{"formula": "Sc2Ga4O9", "sg": "C2/m", "xc": "HSE06", "heat of formation [eV per atom]": -2.55}
{"formula": "Rb4MgBr6", "sg": "R-3c", "xc": "r2SCAN+rVV10", "heat of formation [eV per atom]": -1.93}
{"formula": "CsSc3Zr2N6", "sg": "P-3m1", "xc": "r²SCAN", "volumetric mass density [g/cm^3]": 5.49, "energy relative to competing phases [meV per atom]": 29, "atomization energy per atom [eV per atom]": 6.19}
{"formula": "NiAl4GeO9", "sg": "Cc", "xc": "r2SCAN+U", "volumetric mass density [g/cm^3]": 4.80, "energy relative to competing phases [meV per atom]": 44}
{"formula": "Nb5S2", "sg": "I4/mmm", "xc": "r2SCAN+D4", "average volume per atom [Å3/atom]": 17.2}
{"formula": "Sr7ZnIr16O48", "sg": "Cm", "xc": "r²SCAN", "volumetric mass density [g/cm^3]": 7.52, "energy relative to competing phases [meV per atom]": 43, "atomization energy per atom [eV per atom]": 4.99, "D(EF) [per eV per atom]": 0.00}
{"formula": "NaCl-type strontium monoxide", "xc": "HSE06", "calculated minimum direct band gap [eV]": 4.89, "measured": "smallest direct gap = 5.79 eV (NaCl structure, 2 K, at X)"}
{"formula": "Mn2Os3Si(10-13) surface", "sg": "P-62m", "xc": "r²SCAN", "surface energy [J/m^2]": 2.35}
{"formula": "K4YBi3S8", "sg": "R-3m", "xc": "r2SCAN+rVV10", "average volume per atom [Å3/atom]": 26.2}
{"formula": "Li7BiS2", "sg": "Pnma", "xc": "r2SCAN+rVV10", "K0 [GPa]": 36}
{"formula": "ZrPd3(10-13) surface", "sg": "P6_3/mmc", "xc": "r²SCAN", "work function Φ [eV]": 4.31}
{"formula": "KC6(0001) surface", "sg": "P6_3/mmc", "case": "alternative termination", "xc": "r2SCAN+rVV10", "work function Φ [eV]": 2.50}
{"formula": "GeSi6C7", "sg": "R3", "xc": "r²SCAN", "G [GPa]": 197, "Young's modulus (Y) [GPa]": 455}
{"formula": "In8Ge7O24(CO4)", "sg": "P1", "case": "(11-1) surface plane", "xc": "r²SCAN", "surface energy [J/m^2]": 0.98}
{"formula": "Y3Pt8Al19", "sg": "P6_3/mmc", "xc": "r²SCAN", "calculated energy band gap [eV]": 0.00}
{"formula": "MnNi2Al3", "sg": "P-3m1", "xc": "r²SCAN", "K0 [GPa]": 142}
{"formula": "Cr2TiO5", "sg": "P-1", "xc": "r2SCAN+U", "heat of formation [eV per atom]": -2.71}
{"formula": "CaGa", "sg": "I4_1/amd", "xc": "r²SCAN", "average formation energy E_f for a vacancy set [eV]": 1.48}
{"formula": "G-phase Ti6Co7Al16(331) surface", "xc": "r²SCAN", "surface energy [J/m^2]": 2.09}
{"formula": "Ti15O14N7", "sg": "P-3", "xc": "r²SCAN", "G [GPa]": 87, "Young's modulus (Y) [GPa]": 217}
{"formula": "beryllium monosulfide(10-1) surface", "sg": "Cc", "xc": "r²SCAN", "surface energy [J/m^2]": 0.76}
{"formula": "Li2AuAl", "sg": "F-43m", "xc": "r²SCAN", "volumetric mass density [g/cm^3]": 6.73, "energy relative to competing phases [meV per atom]": -42, "atomization energy per atom [eV per atom]": 3.07, "D(EF) [per eV per atom]": 0.29}
{"formula": "Ca5MgMn11BeP12", "sg": "P1", "xc": "r²SCAN", "K0 [GPa]": 66}
{"formula": "Cd3Te2Br2", "sg": "P4_2/nmc", "xc": "r2SCAN+rVV10", "heat of formation [eV per atom]": -0.70}
{"formula": "K3BiSe3", "sg": "P2_13", "xc": "an optimally tuned hybrid (PBE-based)", "short-range HFX fraction αSR (tuned) [%]": 33.1, "second central moment of the Wannier function used in the tuning procedure [Å²]": 2.35}
{"formula": "NbVO5", "sg": "Pnma", "xc": "r²SCAN", "magnetization M [Bohr magnetons per atom]": 0.00}
{"formula": "Sc2Fe3Al", "sg": "R-3m", "xc": "r²SCAN", "max. atomic moment [μ_B]": 2.43, "magnetic polarization J [T]": 0.00, "magnitude of the spin polarisation of the Fermi-level density of states [%]": 0.00, "ferromagnetic stabilization energy relative to the lowest competing magnetic order [meV per magnetic atom]": -26}
{"formula": "silver bismuth sulphide", "sg": "P4/mmm", "xc": "r2SCAN+rVV10", "G [GPa]": 22, "Young's modulus (Y) [GPa]": 59}
{"formula": "Zr8Ge8Sb3AsTe4", "sg": "Pm", "xc": "r²SCAN", "volumetric mass density [g/cm^3]": 7.37, "energy relative to competing phases [meV per atom]": 24, "atomization energy per atom [eV per atom]": 4.78, "D(EF) [per eV per atom]": 0.25}
{"formula": "MoInB", "sg": "Cmcm", "xc": "r2SCAN+rVV10", "heat of formation [eV per atom]": -0.17}
{"formula": "Cu2AsPS4", "sg": "Pmn2_1", "xc": "HSE06", "calculated energy band gap [eV]": 0.96}
{"formula": "CuNbWO6", "sg": "R3", "xc": "r2SCAN+U", "heat of formation [eV per atom]": -2.19}